DFT results

- tetragonal Mg₂Pt₅P₂ (P4/mmm): HSE06 calculated electronic band gap 0.00 eV
- monoclinic TiNb₂Ru₆Al₃ (C2/m), Al-site Cd (site 2 of 2), 1 of 6 replaced: HSE06 DOS near E_F (about ±0.4 eV) 0.439 states/eV per atom
- LiAgAl2S4 (I-4), neutral Al interstitial, 32-atom cell, from the pure elements: r2SCAN formation enthalpy 4.13 eV
- tetragonal NaTlO₂ (I4₁/amd), (1 0 1) facet, 12.8 Å slab: r2SCAN+rVV10 γ_surf 0.77 J/m2
- K2PdF6 (P-3m1), Ag substituting for Pd, 1 in 6: PBEsol ΔE_sub 2.82 eV
- tetragonal CaPdIn₅ (P4/mmm), neutral In antisite on the Ca site, 28-atom simulation cell: r2SCAN average outward movement of the atoms coordinating the defect site -0.016 Å, displacement d_max of the most displaced host atom 0.093 Å
- A-type promethium oxide, neutral O-site vacancy (6-fold site), O-rich case, periodic cell with 30 atoms: revTPSS (remark: doubtful: it includes the strain energy of another functional's geometry) formation enthalpy 6.15 eV
- Ga8PAs7 (I-42m), Pb substituting for Ga (next to 3 As and 1 P), 1 in 16: HSE06 (remark: doubtful) ΔE_sub 2.23 eV
- L10 VRh: SG4 DOS near E_F (about ±0.4 eV) 1.088 states/eV per atom
- cubic Cs₂GeBr₆ (Fm3̄m), (1 1 0) facet, 7.5 Å slab: HSE06 CBM depth below vacuum 4.66 eV
- cubic cesium silver iron chloride: HSEsol (remark: not the ground state) net magnetization 0.50 μ_B/atom
- tetragonal U₂Ru₂Sn (P4/mbm), Sn-site Bi, 1 of 6 replaced: LDA+SOC (remark: doubtful: it includes the strain energy of another functional's geometry) ΔE_sub 0.61 eV
- tetragonal SrCd₂Ge₂ (I4/mmm): PBEsol DOS near E_F (about ±0.2 eV) 0.408 states/eV per atom
- triclinic Pb₇STe₆ (P1̄), neutral Pb antisite on the Te site (site 2 of 3), 28 atoms per supercell, pure elements as reference: HSE06 (remark: doubtful: it includes the strain energy of another functional's geometry) formation enthalpy 2.52 eV
- trigonal CoAgAl₃ (P3m1), Al-site Si (9-fold site), 1 of 27 replaced: vdW-DF DOS near E_F (about ±0.4 eV) 0.288 states/eV per atom
- Ag5Se2S (Imm2): PBEsol atomic volume 20.7 Å³ per atom